Computed values

SevenNet-l3i5 (machine-learned potential) gives SnGe2O6 in C2 a B0 of 30 GPa.
HSE03 predicts that a 2D sheet of GeSSe (remark: doubtful) has an E_vac − E_VBM of 6.06 eV.
PBE+D3(BJ) gives a 2D sheet of CdI2-type tin diselenide (thickness of 3 layers) a direction-averaged hole mass mh (harmonic mean) of 1.218 m₀.
HSE06@PBE predicts that the AgBi2S3Br (010) surface in P2_1/m (thickness t = 4.0 Å) has a calculated min. direct gap of 2.405 eV.
PET-OMat-S (machine-learned potential) predicts that niobium on the vanadium site (Nb(V)) in Ta2V3Mn in R-3m (substituted fraction x = 1/12) has a substitution energy E_sub of 0.74 eV.
DFT-r2SCAN gives the ZrSnS4 (110) surface in Imma (thickness t = 10.2 Å) an E_vac − E_VBM of 6.40 eV.
DFT-PBEsol predicts that Mg2CdZnO4 in P4/mmm (remark: doubtful: the gap is so narrow that the bands may be inverted) has a direction-averaged hole mass mh (harmonic mean) of 0.655 m₀.
DFT (LDA) gives the (11-20) surface plane of KCrS2 (potassium chromium disulfide) in R-3m (thickness t = 7.2 Å) (remark: doubtful: it includes the strain energy of another functional's geometry) a surface energy γ of 0.84 J m⁻².